Crystal	Case	Functional	Remark	Atomic s spin population ρs in the PAW sphere [electrons]	l = 1 projected spin population in the atom's PAW augmentation sphere [electrons]	Local d spin magnetization in the PAW sphere [electrons]
low-density a-InGaZnO₄ (ρ = 5.24 g/cm³)	Zn atom (neighbours O at 1.97, 1.98 and 1.99 Å; nearest metal Ga at 2.89 Å; 1.79 Å from the defect) at an O vacancy holding one H (charge 0; as H on metal; the missing O was bonded to 1 Ga and 2 Zn; nearest metals Ga at 1.7 Å, Zn at 1.8 Å, Zn at 1.8 Å, In at 3.1 Å and Zn at 3.5 Å)	LAK on r2SCAN geometries	a learned potential made the glass; it may ionize in a larger cell; this form is never the stable one in HSE06	0.064	0.048	0.001